With LAK on r²SCAN geometries, we obtain for an H on metal at an O vacancy holding two H (charge 0) in amorphous InGaZnO4 of low density (4.75 g/cm³) (remark: such values missed their lab check, which had only other elements; a learned potential made the glass) an unsigned quadrupolar coupling C_Q of the ²H nucleus, average of 16 sites of 0.064 MHz, a min. absolute ²H QCC (C_Q, 16 sites) of 0.031 MHz, a magnitude of the ²H NQCC C_Q, highest of 16 sites of 0.099 MHz, a 1σ spread in the magnitude of C_Q(²H) across 16 sites of 0.020 MHz, a size of the quadrupole coupling C_Q of ²H (mean over the 3 sites where it's bonded to 1 Ga and 1 Zn) of 0.079 MHz and a size of the quadrupole coupling C_Q of ²H (mean over the 3 sites where it's bonded to 1 In and 1 Zn) of 0.057 MHz.